{"compound": "β-Si3N4(0001) (Cl: 6.0 nm⁻², NH: 6.0 nm⁻²)", "system": "etch step (*N)2SiCl2 + HCl(g) → (*N)SiCl3 + *NH (HCl breaking the Si-N back bond; once the site has reacted with 1 HCl; the site also has a dative bond to *NH2), in-plane cell area of 1.50 nm²", "method": "r²SCAN+rVV10", "remark": "not checked against measurements; includes the relief of any strain from the step before; other bonds change too", "reaction energy (from the separated reactants to the product) [eV]": -1.41}
{"compound": "silicon (100)-(2×1) with a single bromine on each dimer atom", "system": "etch step (*Si)2SiBr2 + HBr(g) → (*Si)SiBr3 + *SiH (HBr breaking the Si-Si back bond; once the site has reacted with 1 Br2), cell area 1.18 nm²", "method": "RPBE//r²SCAN+rVV10", "remark": "r2SCAN+rVV10 missed its lab check on barriers; a higher saddle may lie on the way; a lower path may exist; includes the strain of a crowded layer; one ligand starts as a bridge to another atom; other bonds change too; the saddle covers only a later part of the step", "activation barrier (from the adsorbed state) [eV]": 3.12, "transition-state energy (relative to the separated reactants) [eV]": 3.20, "overall barrier (largest rise from any state to a later one) [eV]": 3.20}
{"compound": "ruthenium", "space_group": "P6_3/mmc", "system": "Al_Ru-O_i pair, 96-site cell, d_pair = 2.90 Å, 3 host neighbors in common, CN(O–Ru) = 4", "method": "RPBE on rescaled r²SCAN geometries", "remark": "not checked against measurements", "binding energy (positive if they attract) [eV]": -0.110}
{"compound": "a shorted capacitor of polar (Pca21) ZrO2 (001) between O-ended IrO2(100) electrodes", "system": "8 cation planes thick, rutile IrO2 strained to fit the film, single domain, polarization counted from cubic fluorite, polarized from bottom to top, with one O moved from the film's outermost layer into the electrode at the top interface, one per 80 Å², neutral cell", "method": "PBEsol on r²SCAN+rVV10 geometries", "remark": "the same calculation in r2SCAN+rVV10 missed its lab check; an electrode reconstructed; the film didn't stay uniform, so its phase and any polarization are only the starting ones", "energy to move that O into the electrode [eV]": 5.59}
{"compound": "rhombohedral LAO", "space_group": "R-3c", "system": "Pd interstitial, Δμ_i = 0 for all elements, relative to the elemental phases", "method": "rev-vdW-DF2 with HSE06 band edges", "remark": "a lower state may be missing; not checked against measurements", "formation energy with Fermi level in mid gap [eV]": 6.85, "most stable charge with Fermi level in mid gap [e]": 2}
{"compound": "Hf–O scission reaction between H3PO4 and a water-solvated hafnium silicate cluster (Hf(OH)3-OSi(OH)3)", "system": "with 3 extra explicit water molecules and 1 M etchant, route where the new group first attaches to the metal", "method": "PBE0-D3(BJ)/SMD//B3LYP-D4", "remark": "this method missed its lab check; the change with temperature is unreliable; the metal has fewer neighbors than in many solids, so may react far more easily than its film; the metal may hold too few waters; ωB97M-V's barriers on metals are below measured ones; forms with a further bridge, which can be much lower, were left out", "log10 of the Eyring rate per bond in s⁻¹ (80 °C, 1 mol/L of etchant)": 5.0, "log10 of the Eyring rate per bond in s⁻¹ (160 °C, 1 mol/L of etchant)": 6.3}
{"compound": "surface step H2* → 2 H* over Si-terminated TaSi2(10-12) carrying 9.2 Cl per nm²", "system": "A = 1.53 nm²", "method": "harmonic transition-state theory on r²SCAN+rVV10//rev-vdW-DF2", "remark": "the same calculation in rev-vdW-DF2 missed its lab check on clean surfaces' barriers; the surface itself rearranges; the layer rearranges into a lower form than its reference; the layer has a lower arrangement that the search missed; counts from the reactant's rearranged layer; the top may be too high, as its layer is in a higher form than the reactant's; may include a further rebuilding of the surface; the layer is metastable; getting through the layer probably has a higher barrier", "log10 of the forward rate constant in s⁻¹ (200 °C)": 6.4, "log10 of the forward rate constant in s⁻¹ (300 °C)": 6.9, "log10 of the forward rate constant in s⁻¹ (400 °C)": 7.2}
{"compound": "rutile tin dioxide", "space_group": "P4_2/mnm", "system": "Zn atom occupying a Sn lattice site, charge +1, spin 3/2, about Cs symmetry, nucleus: Sn with 6 O at 2.03 to 2.07 Å, 4.71 Å from the atom with the most spin, mean of 2 alike", "method": "HSE06", "remark": "a lower, rearranged state exists", "net spin on the atom (in its Voronoi cell) [electrons]": -0.001}
{"compound": "Sb_3 cluster on the clean ZrN(100) surface", "system": "unreacted with the surface", "method": "r²SCAN+rVV10", "remark": "this method missed its lab check; the program warned about an electronic state", "energy of the heaped or upright form less the flat-lying form [eV]": 1.28}
{"compound": "monoclinic zirconium dioxide", "system": "defect pair of a Ge atom occupying a Zr lattice site and a N atom occupying an O lattice site, +3 charge state, on the oxygen site with 3 zirconium neighbors between 2.05 and 2.16 Å", "method": "r²SCAN", "remark": "such values missed their lab check", "initial-state O 1s binding-energy shift from the perfect crystal (one atom 3.1 Å from the defect's centre, the higher in value of 2 sorts there) [eV]": 0.65, "initial-state O 1s binding-energy shift from the perfect crystal (one atom 3.4 Å from the defect's centre, the lower in value of 2 sorts there) [eV]": 0.47, "initial-state O 1s binding-energy shift from the perfect crystal (one atom 3.4 Å from the defect's centre, the higher in value of 2 sorts there) [eV]": 0.58, "initial-state O 1s binding-energy shift from the perfect crystal (one atom 3.5 Å from the defect's centre) [eV]": 0.91, "initial-state O 1s binding-energy shift from the perfect crystal (one atom 4.2 Å from the defect's centre) [eV]": 0.50, "initial-state O 1s binding-energy shift from the perfect crystal (one atom 5.4 Å from the defect's centre) [eV]": 0.76}
{"compound": "TiCl4·THF(g) → TiCl4(g) + THF(g)", "system": "thf: tetrahydrofuran", "method": "r²SCAN-D4//ωB97X-D3(BJ)", "remark": "not checked against measurements", "bond dissociation energy at 0 K [eV]": 0.58}
{"compound": "bare RuAl (110) substrate", "system": "surface Al atom (bonded to 6 Ru and 3 Al, and to Ru of the adsorbate; 0.2 Å below the adsorbate-free surface's top heavy atom; one of 2 alike) beside intact adsorbed (benzene)(1,3-cyclohexadiene)ruthenium, adsorption density 1.00 nm⁻²", "method": "r²SCAN ΔSCF on r²SCAN+rVV10 geometries", "remark": "its lab check passed, but had no case like this; partly dissociated, with a bond stretched by over 18%; its calibration, in a metal, may not carry over; at best metastable, as a reacted form is lower", "core-level Al 2p3/2 binding energy (from the Fermi level, calibrated to one measured line) [eV]": 71.50}
{"compound": "reaction AlCl* + H* → Al* + HCl* on Al/Cu-terminated η2-CuAl(001) (axes b < c < a)", "method": "harmonic transition-state theory on RPBE//rev-vdW-DF2", "log10 of the forward rate constant in s⁻¹ (200 °C, per site at unit coverages)": -3.1, "log10 of the forward rate constant in s⁻¹ (300 °C, per site at unit coverages)": -0.2, "log10 of the forward rate constant in s⁻¹ (400 °C, per site at unit coverages)": 1.8, "log10 of the backward rate constant in s⁻¹ (300 °C, per site at unit coverages)": 11.8}
{"compound": "Co", "space_group": "P63/mmc", "system": "interstitial He at the prismatic ⟨a⟩ edge dislocation, Burgers vector 1/3⟨11-20⟩, line along [0001], glide plane (1-100), one defect per 8.2 Å of line", "method": "RPBE", "distance from He to its nearest atom (in the bulk) [Å]": 1.72, "Hirshfeld moment of He (in the bulk) [μB]": 0.01}
{"compound": "wurtzite AlN", "space_group": "P63mc", "system": "B on Al's site next to interstitial N, charge +1, spin 1, about Cs symmetry, nucleus: N with 1 N at 1.27 Å and 2 Al at 1.89 Å, part of the defect, 1.27 Å from the atom with the most spin", "method": "HSE06", "remark": "the ground state is unsure", "principal ¹⁴N hyperfine value (smallest in size) [MHz]": 6.88, "principal ¹⁴N hyperfine value (middle in size) [MHz]": -11.9, "principal ¹⁴N hyperfine value (largest in size) [MHz]": 32.8, "core-polarization part of the isotropic ¹⁴N hyperfine coupling [MHz]": -20.4}
{"compound": "α-aluminum oxide", "system": "P atom occupying an Al lattice site, charge -4, C1 symmetry, atom: the defect's P, with 2 O and 2 Al as neighbours", "method": "r²SCAN", "on-site force constant (stiffest axis, with all other atoms held) [eV/Å²]": 26.3, "on-site force constant (middle axis, with all other atoms held) [eV/Å²]": 22.2, "on-site force constant (softest axis, with all other atoms held) [eV/Å²]": 16.2}
{"compound": "hydroxylated α-cristobalite SiO2(101) (single silanols, 4.9 OH/nm²)", "system": "band of the Si-O stretch of OH bonded to Si (one mode per cell) at the reacting site after the step O-HfCl3* + H2S → O-HfCl2(SH)* + HCl (earlier: HfCl4 binds at O-H and loses Cl as HCl), simulation cell of 1.6 nm²", "method": "r²SCAN+rVV10", "remark": "the product may have lower forms", "mean length of the stretching bonds [Å]": 1.615, "Cartesian force constant between the bond's two atoms (along the bond) [eV/Å²]": 28.2, "share of the named motion in the band [%]": 75}
{"compound": "(Mg, Hf)-codoped w-GaN with Mg on 16.7% and Hf on 16.7% of cation sites", "system": "(0001) thin film, in-plane biaxial strain 0%, one Ga32Mg8Hf8N48 quasirandom supercell, homogeneous ferroelectric switching along the path through the planar h-BN-like configuration", "method": "r²SCAN+rVV10", "mean travel of the anions relative to the cations [Å]": 1.216, "effective charge of an anion over its travel [e]": -3.00}
{"compound": "zircon-type hafnium silicate", "system": "defect pair of a La atom occupying a Hf lattice site and antisite Si on the Hf sublattice, charge -2, spin 1/2, about C1 symmetry, nucleus: Hf with 8 O at 2.00 to 2.36 Å, 3.94 Å from the atom with the most spin", "method": "PBEsol on HSE06 geometries", "remark": "the isotropic part lacks core polarization", "isotropic ¹⁷⁷Hf hyperfine coupling a [MHz]": -1.24, "axial ¹⁷⁷Hf hyperfine coupling b (A∥ = a + 2b) [MHz]": -0.12}
{"compound": "a-HfO2-coated a-In3GaZn2O8", "system": "N on O's site with added H (charge +6; 1.2 Å into the amorphous In3GaZn2O8 from the interface; nearest its centre are H at 1.2 Å, N at 1.2 Å and O at 1.3 Å) in a stack", "method": "PBEsol on HSE06 geometries", "remark": "atoms' shifts narrowly missed their lab check; one small model of the interface; includes a wider rearrangement of the stack; atoms move off their sites", "initial-state O 1s binding-energy shift caused by the defect (one atom 3.9 Å from the defect's centre, the lower in value of 2 sorts there) [eV]": 0.17, "initial-state O 1s binding-energy shift caused by the defect (one atom 3.9 Å from the defect's centre, the higher in value of 2 sorts there) [eV]": 0.74, "initial-state Zn 2p binding-energy shift caused by the defect (one atom 3.9 Å from the defect's centre) [eV]": 0.62, "initial-state In 3d binding-energy shift caused by the defect (one atom 3.9 Å from the defect's centre) [eV]": 0.58, "initial-state Hf 4f binding-energy shift caused by the defect (one atom 4.0 Å from the defect's centre) [eV]": 0.89}
{"compound": "clean Au(111) surface", "system": "C atom (in CH3; bonded to 3 H, and to Au of the surface) of the adsorbed product of the step AlMe3 → AlMe2* + Me*, adsorption density 0.86 nm⁻²", "method": "RPBE ΔSCF on r²SCAN+rVV10 geometries", "remark": "its lab check passed, but had no case like this; the real surface's full reconstruction is left out; the product may have lower forms", "core-level C 1s binding energy (from the Fermi level, calibrated to one measured line) [eV]": 282.86}
{"compound": "HfBr4/H2/NH3 thermal ALD of HfN (dosed in that order) on Hf/N-terminated HfN(100)", "system": "doses: 10 Pa for 2 s then 100 Pa for 10 s then 100 Pa for 10 s, with 5 s purges", "method": "a mean-field microkinetic model on r²SCAN+rVV10//rev-vdW-DF2 (worse than guessing on published processes)", "remark": "this model missed its lab check; the model lacks some of a nitride's states, so a lack of growth may be false; no growth of HfN; that may be false, as this functional puts deposition too far uphill", "net Hf growth per cycle (400 °C) [atoms/nm²]": 0.00, "net N growth per cycle (400 °C) [atoms/nm²]": 0.00}
{"compound": "Os2Al3", "space_group": "I4/mmm", "system": "free-standing 0.63 nm diameter [110] nanowire, 10 atoms per repeat, as Al6Os4", "method": "r²SCAN", "remark": "magnetic here, unlike the bulk, perhaps spuriously", "mean change in bond length on relaxing from the ideal cut [%]": 0.2, "largest distance between nuclei across the wire [Å]": 5.6}
{"compound": "zinc-blende BP", "space_group": "F-43m", "system": "Zn on B's site", "method": "DD-RSH-CAM", "remark": "a charge may not be stable; unreliable, as a larger cell changes the relaxation energy greatly; this method missed its lab check on levels", "relaxation energy (electron capture at charge 0) [eV]": 0.15}
{"compound": "gallium arsenide", "space_group": "F-43m", "system": "Ga vacancy at the Ga core of the vacancy-type Frank partial dislocation, (111) stacking fault bounded by a 1/3⟨111⟩ partial running along ⟨110⟩, minimum-energy core found, linear defect density 1 per 16.0 Å", "method": "dielectric-dependent r²SCAN hybrid on r²SCAN geometries", "remark": "the same calculation in r2SCAN missed its lab check in Si; includes the potential of a charged line, which depends on the cell; may include the metastable core's own relaxation", "binding energy to the dislocation (positive if they attract, Fermi level at mid-gap, charge -1 at the core and -2 in the bulk) [eV]": 2.85}
{"compound": "gaseous BF2(OH2)", "system": "name: aquadifluoroboron", "method": "binary-encounter-Bethe (BEB) theory on G0W0 levels//ωB97X-D3(BJ)", "remark": "not checked against measurements", "total electron-impact ionization cross section at 70 eV [Å²]": 6.37, "total electron-impact ionization cross section at 100 eV [Å²]": 6.65, "total electron-impact ionization cross section at 200 eV [Å²]": 5.88, "total electron-impact ionization cross section at 500 eV [Å²]": 3.79, "total electron-impact ionization cross section at 1000 eV [Å²]": 2.39}
{"compound": "fluorinated rutile GeO2(110), with 5.6 terminal F and 5.6 bridging F per nm²", "system": "etch step *GeF2 + *O + HF(g) + HF(g) → *GeF2-F + *O-H + HF(g) (HF splitting its H-F bond over GeF2 and O, with a second HF as the proton's relay), at a site with one Ge that starts bonded to O at 1.84, O at 1.84, O at 1.86, O at 1.86, F at 1.92 and F at 1.92 Å, 1.07 nm² cell", "method": "RPBE//r²SCAN+rVV10", "remark": "not checked against measurements; other bonds change too; sensitive to the slab's thickness; the product isn't quite the equation's", "reaction energy (from the separated reactants to the separated products) [eV]": 2.12, "reaction energy (from the separated reactants to the adsorbed products, before desorption) [eV]": 2.16, "desorption energy of the gaseous product [eV]": -0.05}
{"compound": "amorphous In-Ga-O with In:Ga = 2:1", "system": "Ga atom (neighbours O at 1.83, 1.89 and 1.90 Å; H at 1.53 Å; nearest metal Ga at 2.88 Å; 1.53 Å from the defect) at interstitial H (charge -1; as H on metal; nearest metals Ga at 1.5 Å, In at 2.5 Å, Ga at 2.6 Å, Ga at 3.1 Å and In at 3.4 Å)", "method": "LAK ΔSCF on r²SCAN geometries", "remark": "not checked against measurements; a learned potential made the glass; usually not the lowest form at this charge; includes a lasting rearrangement of the glass; without the cell's charged background, about 0.2 eV higher per unit of positive charge", "core-level Ga 2p binding-energy shift (relative to its element's mean in the defect-free film) [eV]": 0.00}
{"compound": "CH3CH2I(a) → CH3CHI(a) + H(a) on the Mo(110) surface with a preadsorbed bromine density of 5.3 atoms/nm²", "system": "A = 1.12 nm²", "method": "r²SCAN+rVV10//rev-vdW-DF2", "remark": "the same calculation in rev-vdW-DF2 missed its lab check on clean surfaces' barriers; an adsorbed state may be short-lived; the layer rearranges into a higher form than its reference, and a lower one may exist; the path may rise further; only an estimate, as no saddle converged; further bonds break past the saddle; the top lies below the separated reactants or products", "reverse activation barrier from the separately adsorbed products [eV]": -1.87}
{"compound": "amorphous 3:1:1 indium-gallium-zinc oxide", "system": "O atom (neighbours In at 2.04 Å (which has 4 O), In at 2.05 Å (6 O), In at 2.10 Å (5 O)), quenched structure 6, no defects, broadening of 1 eV, energy axis shifted so the ZnO peak matches experiment", "method": "r²SCAN with a full core hole", "remark": "not checked against measurements; a learned potential made the glass", "peak cross-section of the O K-edge absorption (1st of 3 peaks) [Mb]": 1.18, "peak cross-section of the O K-edge absorption (2nd of 3 peaks) [Mb]": 0.89, "peak cross-section of the O K-edge absorption (3rd of 3 peaks) [Mb]": 0.41}
{"compound": "aqueous Si–N bond cleavage in Si(NHSiH3)2(NH2)-NH2 (Si3N4 cluster model) by H2O with the assistance of H3PO4", "system": "3 extra explicit H2O, [etchant] = 1 M, associative pathway", "method": "ωB97M-V/SMD//B3LYP-D4", "remark": "this method missed its lab check; the change with temperature is unreliable; another of the molecules may react from a side branch more easily; ωB97M-V's Si-N barriers are far below those from measured etch rates", "Gibbs energy barrier at 80 °C (largest rise from the reactants or any minimum reached first) [kJ/mol]": 52.0, "log10 of the Eyring rate per bond in s⁻¹ (80 °C, 1 mol/L of etchant)": 5.2, "Gibbs energy barrier at 160 °C (largest rise from the reactants or any minimum reached first) [kJ/mol]": 53.8, "log10 of the Eyring rate per bond in s⁻¹ (160 °C, 1 mol/L of etchant)": 6.5}
{"compound": "amorphous Ga-Zn-O with Ga:Zn = 1:2", "system": "O atom (bonded to 1 Ga and 3 Zn; to 1 Ga and 2 Zn without the defect; 2.78 Å from the defect) at an O vacancy holding two H (charge 0; as two H on metals; the missing O was bonded to 1 Ga and 3 Zn; nearest metals Zn at 2.0 Å, Ga at 2.2 Å, Zn at 2.3 Å, Zn at 2.3 Å and Ga at 3.3 Å)", "method": "r²SCAN", "remark": "such values missed their lab check; a learned potential made the glass; the sign means little, as η is near 1", "quadrupole coupling C_Q of ¹⁷O [MHz]": -3.15, "field-gradient asymmetry η": 0.95}